{"formula": "Zr2CoGe", "sg": "P21/m, monoclinic", "xc": "AM05", "computed bandgap [eV]": 0.00}
{"formula": "Sc2Ni8AlIn", "sg": "Immm", "xc": "HSE12s", "computed bandgap [eV]": 0.00}
{"formula": "InGaPBi", "sg": "P3m1, trigonal", "xc": "r²SCAN+SOC", "computed bandgap [eV]": 0.00}
{"formula": "MgY2SnN4", "sg": "I-42m", "xc": "WC", "computed bandgap [eV]": 0.90}